{"formula": "Al2B2P3N", "sg": "P3m1", "xc": "DFT-PBEsol", "elastic-constant Debye temperature TD [K]": 779.9}
{"formula": "Pb2AlNbO6", "sg": "Fm-3m", "case": "uniaxially strained by +1.2% along [110]", "xc": "HSE06+BSE", "n_BSE(589 nm)": 2.630}
{"formula": "Hf2NbSb", "sg": "P4/mmm", "xc": "PBEsol+DMFT", "calculated VBM–CBM gap [eV]": 0.00}
{"formula": "Ta2WMoCo8", "sg": "P3m1", "xc": "DFT-r2SCAN", "density of electronic states g(E) within roughly 0.4 eV on either side of the Fermi level [states/eV per atom]": 1.125, "spin polarisation of the electronic states near the Fermi level [%]": -26.03, "Voigt–Reuss–Hill shear modulus [GPa]": 81.40, "E_Hill [GPa]": 216.6, "single-crystal elastic constant C11 [GPa]": 348.4, "single-crystal elastic constant C12 [GPa]": 174.7}
{"formula": "RbSeO2F", "sg": "P21/m", "xc": "DFT-r2SCAN", "remark": "doubtful", "effective mass of electrons [m_0]": 1.16}
{"formula": "ScTi2AlO6", "sg": "R3", "xc": "SevenNet-l3i5 (machine-learned potential)", "Voigt–Reuss–Hill shear modulus [GPa]": 69.63, "E_Hill [GPa]": 186.9, "single-crystal elastic constant C11 [GPa]": 306.2, "single-crystal elastic constant C12 [GPa]": 166.5, "single-crystal elastic constant C13 [GPa]": 139.0, "single-crystal elastic constant C33 [GPa]": 280.3}
{"formula": "YAuZn2Ge", "sg": "I4mm", "xc": "DFT-PBEsol", "density of electronic states g(E) within roughly 0.2 eV on either side of the Fermi level [states/eV per atom]": 0.303}
{"formula": "cubic TaC", "case": "-3.6% biaxial strain in (111), no Poisson relaxation", "xc": "PET-OMat-S (machine-learned potential)", "strain-induced change in total energy [meV per atom]": 73.66, "mean in-plane stress σ∥ (positive = tensile) [GPa]": -30.96}
{"formula": "Zn3SnO", "sg": "Pm-3m", "xc": "SevenNet-0 (machine-learned potential)", "heat of formation [eV per atom]": -0.14}
{"formula": "SrMnCl4", "sg": "P2/m", "case": "on the lattice of CaMnCl4", "xc": "DFT-PBEsol", "largest atomic spin magnetic moment [μB]": 4.319}
{"formula": "half-Heusler YNiBi", "case": "(001)-plane biaxial strain: +1%", "xc": "optB88-vdW", "strain-induced change in total energy [meV per atom]": 2.710, "mean in-plane stress σ∥ (positive = tensile) [GPa]": 1.865}
{"formula": "In2SbAs", "sg": "P-6m2", "case": "3 GPa", "xc": "PET-MAD-S 1.6 (machine-learned potential)", "volume per atom [Å³ per atom]": 24.6}
{"formula": "Lu2AlNbO7", "sg": "Cm", "case": "(001)-plane biaxial strain: -0.8%", "xc": "LAK", "strain-induced change in total energy [meV per atom]": 1.563, "mean in-plane stress σ∥ (positive = tensile) [GPa]": -1.792}
{"formula": "BaLiNiF6", "sg": "C2", "xc": "MACE-MPA-0 (machine-learned potential)", "remark": "doubtful", "lowest ω_opt(Γ) (< 0 if imaginary) [1/cm]": 54.47}
{"formula": "Mn2Ag2AsS6", "sg": "C2", "xc": "DFT-PBEsol", "volume per atom [Å³ per atom]": 17.8}
{"formula": "Pt2Cu3Al5", "sg": "P4/mmm", "case": "+3.6% uniaxial strain along [110], other dimensions held", "xc": "EAM (force field)", "remark": "doubtful: it relaxed to a cell whose proportions differ from the given one's by over 8%", "strain-induced change in total energy [meV per atom]": 8.789, "uniaxial normal stress (compression negative) [GPa]": 5.284}